Calculated properties

OH-covered a-InGaZnO₄ with 6.9 OH sites per nm², reaction O-H* + W(NtBu)2(NMe2)2 → O-W(NtBu)2(NMe2)* + HNMe2 (first ligand exchange), 1.16 nm² surface cell by r2SCAN+rVV10 (remark: crowded by its periodic images; one patch of a glass that a learned potential made) => saddle-point distance R(H···N) of the bond formed in the reaction 1.73 Å, saddle-point distance R(W···O) of the bond formed in the reaction 2.13 Å, saddle-point distance R(O···H) of the bond broken in the reaction 1.01 Å, saddle-point distance R(W···N) of the bond broken in the reaction 2.08 Å, TS imaginary frequency (lower bound) 222 cm-1
hydroxylated m-HfO₂ ((1̄11)) with surface densities of 2.3 terminal OH, 2.3 bridging OH and 2.3 H₂O per nm², reaction O-H* + Sn(NMe2)4 → O-Sn(NMe2)3* + HNMe2 (first ligand exchange), surface cell area 1.31 nm² by r2SCAN+rVV10 => TS distance between the H and N atoms that become bonded 1.27 Å, TS distance between the Sn and O atoms that become bonded 2.14 Å, transition-state interatomic distance of the O–H bond broken in the reaction 1.23 Å, transition-state interatomic distance of the Sn–N bond broken in the reaction 2.14 Å, lower bound on the TS imaginary frequency 638 cm-1